Calculated properties

Co2Ni4B (space group No. 139) was studied in DFT (r2SCAN) (remark: the magnetic order is undecided), where its magnetic moment equals 0.7 μB per atom.
Within a learned potential, on a structure that the potential relaxed and DFT didn't, AgSi3As5 (space group No. 2) is found to have a MLIP-relaxed volume (no DFT relaxation) of 23.16 Å3/atom, a ΔEf with both energy and relaxation from an ML potential instead of DFT of 0.016 eV atom⁻¹ and a MLIP energy above competing phases (MLIP-relaxed structure, no DFT relaxation) of 99 meV atom⁻¹.
NiZn2Al (space group No. 10) was studied in DFT (r2SCAN), where its magnetic moment equals 0.0 μB per atom.
Within diffusion Monte Carlo on cohesion (with LDA's fixed nodes, against r2SCAN), Cs9(CN)2I7 (space group No. 10) is found to have a DMC correction to the cohesive energy of 0.09 eV atom⁻¹.
Within DFT (r2SCAN), BaSiBi2 (space group P-1) is found to have a mean atomic volume of 35 Å3/atom.
Within DFT (r2SCAN), CuTiMoS4 (space group No. 74) is found to have a rigidity modulus of 37 GPa and a Young's modulus of 99 GPa.
CoGeS4 (space group No. 3) was studied in r2SCAN+rVV10, where its crystal density equals 3.83 g/cm³, its ΔE vs. competing phases equals 74 meV atom⁻¹ and its cohesive energy equals 3.94 eV atom⁻¹.
Within DFT (r2SCAN), Sc2Ir5SnB2 (space group P4/mbm) is found to have a magnetic moment of 0.0 μB per atom.